| compound | symmetry | case | functional | remark | result |
|---|---|---|---|---|---|
| exchange reaction SiH2I2(g) + SiCl(CH3)3(g) → SiH2ClI(g) + SiI(CH3)3(g) | - | - | transition-state theory with Eckart tunneling on PW6B95-D3(BJ)//ωB97X-D3(BJ) | not checked against measurements | log10 k at 100 °C (high-pressure limit, k in cm³ molecule⁻¹ s⁻¹) -37.3; log10 k at 200 °C (high-pressure limit, k in cm³ molecule⁻¹ s⁻¹) -32.6; log10 k at 300 °C (high-pressure limit, k in cm³ molecule⁻¹ s⁻¹) -29.5; log10 k at 400 °C (high-pressure limit, k in cm³ molecule⁻¹ s⁻¹) -27.3 |
| Al(C2H5)3 adsorbed on the F-precovered (9.8 nm⁻²), Al/Ir-terminated IrAl(110) surface | - | lateral cell area: 1.02 nm² | rev-vdW-DF2 | this method missed its lab check on clean surfaces; the surface itself rearranges; an adsorbed state may be short-lived; it may split as it lands; the layer has a lower arrangement that the search missed; the search may have missed a lower arrangement of the layer; may include a further rebuilding of the surface | surface binding energy of the adsorbate, Eb (negative if bound) -2.34 eV |
| Si dangling bond (backed by three O) with B in place of the Si near the interface of SiO2 on Si0.75Ge0.25(001) strained to Si | - | a-SiO2 side of interface 2, d = 3.6 Å | r2SCAN meta-GGA | one site in one model; shallow levels aren't counted | equilibrium defect charge state across the full band gap of Si0.75Ge0.25 0.00 e |
| MgO | Fm-3m | Li on the Mg site paired with Ga on the Mg site (LiMg–GaMg), charge -1, spin 1/2, about C2v symmetry, nucleus: Mg with 6 O at 2.02 to 2.11 Å, 4.36 Å from the atom with the most spin, mean of 2 alike | r²SCAN on HSE06 geometries | this charge is never the stable one; the isotropic part lacks core polarization | A_iso(²⁵Mg) -7.80 MHz; b(²⁵Mg) = (A∥ − a)/2 -0.34 MHz |
| amorphous form of In2O3 | - | In atom (bonded to 4 O; to 5 O without the defect; 3.16 Å from the defect) at interstitial H (charge -1; as H on metal; nearest metals In at 1.9 Å, In at 2.7 Å, In at 2.9 Å, In at 3.1 Å and In at 3.2 Å) | r2SCAN meta-GGA | such values missed their lab check, which had only other elements; a learned potential made the glass; usually not the lowest form at this charge | C_Q(¹¹⁵In) -328 MHz; EFG asymmetry parameter η 0.89 |
| non-crystalline Ga-Zn oxide of metal composition Ga:Zn = 1:1 | - | Zn atom (neighbours O at 1.92, 2.02 and 2.19 Å; nearest metal Zn at 2.78 Å; 2.73 Å from the defect) with the most spin in its sphere at an O vacancy holding one H (charge 0; as H on metal; the missing O was bonded to 1 Ga and 3 Zn; nearest metals Zn at 1.7 Å, Zn at 2.0 Å, Ga at 2.2 Å, Zn at 2.7 Å and Zn at 3.0 Å) | r2SCAN meta-GGA | not checked against measurements; a learned potential made the glass; it may ionize in a larger cell; the isotropic part lacks core polarization; this form is never the stable one in HSE06 | isotropic ⁶⁷Zn hyperfine coupling constant 382 MHz; smallest-magnitude principal value of the ⁶⁷Zn hyperfine tensor 371 MHz; intermediate-magnitude ⁶⁷Zn A-tensor principal component 374 MHz; ⁶⁷Zn HFC tensor principal value of greatest magnitude 399 MHz |
| non-crystalline In-Ga oxide of metal composition In:Ga = 1:2 | - | Ga atom (bonded to 6 O; 3.65 Å from the defect) at interstitial H (charge -1; as a hydroxyl; nearest metals Ga at 2.4 Å, Ga at 2.6 Å, In at 2.6 Å, Ga at 2.7 Å and In at 3.0 Å) | r2SCAN meta-GGA | not checked against measurements; a learned potential made the glass; metals trap two of the electrons, and in HSE06 such forms are almost never as stable as charge +1; without the cell's charged background, about 0.2 eV higher per unit of positive charge; with the core hole its sign may differ | initial-state contribution to the Ga 1s binding energy shift from the average over Ga atoms in the defect-free film -0.09 eV; defect-induced initial-state shift in the Ga 1s binding energy of the same atom 0.08 eV |
| gaseous AlMe(acac) | - | name: (acetylacetonato)(methyl)aluminium | G0W0@ωB97X-D3(BJ)//ωB97X-D3(BJ) | not checked against measurements | ionisation energy of occupied level 13, counted from the highest, degenerate levels grouped 15.3 eV; ionisation energy of occupied level 14, counted from the highest, degenerate levels grouped 15.5 eV; ionisation energy of occupied level 15, counted from the highest, degenerate levels grouped 15.9 eV; ionisation energy of occupied level 16, counted from the highest, degenerate levels grouped 16.9 eV; ionisation energy of occupied level 17, counted from the highest, degenerate levels grouped 17.4 eV; ionisation energy of occupied level 18, counted from the highest, degenerate levels grouped 18.9 eV |
| β-Ga2O3 | - | Ga self-interstitial paired with In on the Ga site (Ga_i–In_Ga), most stable configuration of each charge state | HSE06 hybrid DFT | not checked against measurements | lowest principal value of the force dipole tensor at defect charge q = +3, Fermi level at the top of the valence band (positive when it dilates the crystal) 15.6 eV; intermediate principal component of the defect elastic dipole in charge state +3, Fermi energy at the valence-band maximum, positive for a defect that expands the host 20.4 eV; largest principal value of the elastic dipole tensor in charge state +3 with the Fermi level at the VBM (positive for lattice expansion) 29.5 eV |
| ZrSiO4 | I41/amd | Pd on the Zr site (PdZr) | DD-RSH-CAM | - | no-phonon line energy for electron trapping by the defect in charge state -1 4.86 eV; dFC (electron capture, initial charge state -1) 1.47 eV; average phonon energy for electron capture in charge state -1 84 meV; lower-bound estimate of the Huang–Rhys parameter S for electron trapping in charge state -1 17.6; classical barrier height Eb for radiationless electron capture at defect charge -1 1.95 eV; emission peak energy for radiative electron capture in charge state -1 3.39 eV |
| R-type 2L-BN in a sliding-induced stacking transition from Ab Bc to Ab Ca | - | +2% in-plane biaxial strain, sites labeled bottom to top, uppercase for anions and lowercase for cations | rev-vdW-DF2 | not checked against measurements | peak shear stress between the layers 271 MPa |
| the gas-phase insertion AlF3 + GeH2 → Al(GeH2F)F2 | - | - | PW6B95-D3(BJ)//ωB97X-D3(BJ) | the same calculation in ωB97M-V missed its lab check on activation energies | relative enthalpy ΔH of the singlet TS in step 2 of 2 at 298 K (separated reactants as zero) -53.2 kJ mol⁻¹ |
| amorphous Zr2Al2O7 network | - | reaction Zr-O + HBr → Zr-Br + H-O of one molecule with one Zr-O bond, at one 2.03 Å bond picked for a low transition state, with the attacked Zr bonded to 7 O, and the leaving O to 1 Al and 2 Zr at angles of 104° and 129° to the bond, before the molecule comes | r²SCAN+rVV10 | a learned potential made the glass | net Bader charge of the zirconium atom under attack 2.66 e; leaving O Bader charge -1.46 e |
| hydroxylated monoclinic HfO2(001) surface (7.6 bridging OH/nm²) | - | surface Hf atom (bonded to 6 O, and to O of the adsorbate; 1.1 Å below the adsorbate-free surface's top heavy atom) beside the adsorbed product of the step O-HfCl3* + H2O → O-HfCl2(OH)* + HCl (earlier: HfCl4 binds at O-H and loses Cl as HCl), surface coverage 0.95 nm⁻² | PBEsol ΔSCF on r²SCAN+rVV10 geometries | its lab check passed, but had no case like this; the product may have lower forms; less sure for a transition metal in a compound | Hf 4f7/2 relative binding energy (substrate line set to zero) 0.23 eV |
| bare β-Si3N4 (0001) surface | - | C atom (bonded to O and Mo, and to N of the surface; one of 2 alike) of intact adsorbed Mo(CO)6, surface coverage 0.67 nm⁻² | r²SCAN on r²SCAN+rVV10 geometries | the surface is metastable, as it has a lower form; at best metastable, as a reacted form is lower | ground-state q_Bader(C) 0.94 e; range of initial-state C 1s core-level shifts among like atoms (max − min) 0.07 eV |
| monoclinic ZrO2 | P21/c | Ta on the Zr site paired with Ga on the Zr site (TaZr–GaZr), charge -1, spin 1/2, about C1 symmetry, nucleus: O with 1 Ta at 2.03 Å and 2 Zr at 2.09 to 2.12 Å, 2.03 Å from the atom with the most spin | PBEsol on HSE06 geometries | - | ¹⁷O isotropic hyperfine coupling constant 3.66 MHz; electron–nuclear dipolar coupling constant T for ¹⁷O (A∥ = A_iso + 2T) -3.27 MHz; ¹⁷O quadrupolar coupling constant CQ 2.17 MHz; site spin magnetisation (Voronoi-cell integration) 0.043 electrons |